AlIn2Sb2As in Imm2, (100) slab, 6.6 Å film
functional: r2SCAN+D3(BJ)
remark: doubtful: it includes the strain energy of another functional's geometry
surface energy γ: 0.66 J m⁻²

Sn7S2Se5 in C2/m, (110) slab, 8.1 Å film
functional: DFT (PBE)
IP: 4.72 eV

CdHgBe2S4 in P3m1, (11-20) surface, 5.6 Å film
functional: PBE0@PBE
theoretical Eg^dir: 3.760 eV

In2GaAlN4 in Pm, neutral Al-on-Ga antisite, 32-atom cell
functional: DFT (PBE)
average displacement of first-nearest-neighbor atoms away from the defect site: -0.056 Å
maximum host-atom displacement: 0.058 Å